Simulation summary

ωB97M-V//r²SCAN+rVV10 run on β-phase PbF2(111), reaction Pb(PMe3)2* + 2 F* → Pb vacancy + PbF2(PMe3)2(g) at a top Pb atom (originally bonded to 7 F), 1.35 nm² cell (remark: not checked against measurements; a state may be metastable; crowded by its periodic images; the vacancy's form may be peculiar to r2SCAN+rVV10) finished: energy required for desorption of the etch product = 1.20 eV
rev-vdW-DF2//r²SCAN+rVV10 run on CaF2(111), reaction CaH* + F* → Ca vacancy + CaHF(g) at a top Ca atom (originally bonded to 7 F), 1.52 nm² cell (remark: not checked against measurements) finished: energy required for desorption of the etch product = 5.70 eV
rev-vdW-DF2//r²SCAN+rVV10 run on (01-12) surface of α-AlF3 at its hexacoordinate site, reaction Al(N2H4)* + 3 F* → Al vacancy + AlF3(N2H4)(g) at a top Al atom (originally bonded to 6 F), 1.92 nm² cell (remark: not checked against measurements; a state may be metastable) finished: energy required for desorption of the etch product = 5.53 eV
r²SCAN+rVV10 run on chlorinated monoclinic HfO2(-111), with 9.2 Cl per nm², reaction Hf(CNCH3)* + 4 Cl* → Hf vacancy + HfCl4(CNCH3)(g) at a top Hf atom (originally bonded to 4 O and 3 Cl), 1.31 nm² cell (remark: not checked against measurements; includes the strain of a crowded layer; may include a rearrangement of the surface) finished: energy required for desorption of the etch product = 2.12 eV
r²SCAN+rVV10 run on fluorinated m-HfO2(-111) with 18.3 F/nm², reaction Hf(CH3CN)* + 4 F* → Hf vacancy + HfF4(CH3CN)(g) at a top Hf atom (originally bonded to 6 F; already out on the surface, 6.3 Å from its lattice site), in a rebuilt form of the surface, 1.31 nm² cell (remark: not checked against measurements; the surface has many rebuilt forms, and lower ones may exist; the surface is metastable, as it has a lower form) finished: energy required for desorption of the etch product = 3.10 eV
RPBE//r²SCAN+rVV10 run on (10-10) LaCl3, reaction LaH2* + Cl* → La vacancy + LaH2Cl(g) at a top La atom (originally bonded to 8 Cl), 1.96 nm² cell (remark: not checked against measurements) finished: energy required for desorption of the etch product = 3.45 eV
HSE06-D3(BJ)//r²SCAN+rVV10 run on CuBr(110), reaction Cu(NH3)* + Br* → Cu vacancy + CuBr(NH3)(g) at a top Cu atom (originally bonded to 3 Br), 1.78 nm² cell (remark: not checked against measurements; the whole slab distorted, so it may not be the real surface) finished: energy required for desorption of the etch product = 2.24 eV
HSE06-D3(BJ)//r²SCAN+rVV10 run on fluorinated α-Al2O3(0001), with 10.2 F per nm², reaction Al(PEt3)* + 3 F* → Al vacancy + AlF3(PEt3)(g) at a top Al atom (originally bonded to 3 F and 3 O), in a rebuilt form of the surface, 1.37 nm² cell (remark: not checked against measurements; the surface has many rebuilt forms, and lower ones may exist) finished: energy required for desorption of the etch product = 5.22 eV